DFT-r2SCAN gives Ba2Sc2Cu13 in R3m a density of 5.85 g/cm³, an energy above competing phases of 44 meV/atom, a cohesive energy of 3.78 eV/atom and a states at Fermi level of 0.64 per eV per atom. DFT-r2SCAN gives Th$_{2}$SeS in R$\bar{3}$m, #166 a density of 9.61 g/cm³, an energy above competing phases of -1 meV/atom, a cohesive energy of 6.22 eV/atom and a states at Fermi level of 0.70 per eV per atom. DFT-r2SCAN predicts that Cu$_{2}$LaP$_{2}$ in P4/nmm, #129 has a density of 6.50 g/cm³, an energy above competing phases of 24 meV/atom, a cohesive energy of 4.52 eV/atom and a states at Fermi level of 0.18 per eV per atom. DFT-PBEsol gives Ru3Ni3LuP4 in No. 6 a density of 9.22 g/cm³ and a states at Fermi level of 0.46 per eV per atom.